Simulation summary

At the GGA-PBE level, Y2NiCoO6 (No. 187) (remark: not the ground state) shows a magnetization M of 0.22 μ_B/atom.
At the r²SCAN level, Co6ZnGeC2 (No. 123) ((001)-plane biaxial strain: +1.6%) shows a V/N of 10.3 Å³/atom.
At the GGA-PBEsol level, La2NiZnO6 (No. 148) (+3% axial strain along [0001] at fixed cross-section) shows a softest optical mode frequency at q = 0 (negative if unstable) of -48.86 1/cm.
According to GGA-PBEsol, VCoGe (No. 194) has a formation energy of -0.36 eV per atom.
According to PET-MAD-S 1.6 (machine-learned potential), Ge3Sn (Cm) has a formation energy of 0.04 eV per atom.
According to GGA-PBE, ordered PtS0.75SeTe0.25 (No. 6) ((001)-plane biaxial strain: +2%) has a calculated bandgap energy of 0.15 eV.
According to GGA-PBE, ordered Ga0.5Al0.5As0.5Sb0.5 (No. 156) has a calculated bandgap energy of 0.19 eV.
According to GGA-PBEsol, Ba3SnS5 (No. 140) ((001)-plane biaxial strain: +3%) has a me* of 0.66 m0.